Calculated properties

We ran HSE06 on Sr2WO4(O2) [P21/c] and found that its ΔE$_f$ is -2.38 eV/atom.

When Ag$_2$Pt [#71] is calculated with r2SCAN+rVV10, the ΔE$_f$ is -0.01 eV/atom.

We ran r2SCAN+rVV10 on IrSrSb [#62] and found that its ΔE$_f$ is -0.67 eV/atom.

When LaAcO2 [R-3m] is calculated with r2SCAN, the ΔE$_f$ is -2.92 eV/atom.

When Sr7CuPd8F48 [P1] is calculated with r2SCAN, the ΔE$_f$ is -2.44 eV/atom.

When Nb$_8$Ta$_{13}$CsSi$_{14}$N$_{42}$ [#174] is calculated with r2SCAN, the ΔE$_f$ is -1.25 eV/atom.

When NiKO$_2$ [#122] is calculated with r2SCAN+U, the ΔE$_f$ is -1.20 eV/atom.

We ran r2SCANh on Sr12PbBi5PtSc5O36 [P1] and found that its ΔE$_f$ is -2.53 eV/atom.

We ran r2SCAN on IrY$_2$Ge$_6$ [#64] and found that its ΔE$_f$ is -0.63 eV/atom.

We ran r2SCAN on Bi2CuO4 [P4/ncc] and found that its ΔE$_f$ is -1.16 eV/atom.

When Zn2GaPN4 [P21] is calculated with r2SCAN, the ΔE$_f$ is -0.60 eV/atom.

We ran r2SCAN on ZrEu$_4$N$_4$ [#12] and found that its ΔE$_f$ is -1.32 eV/atom.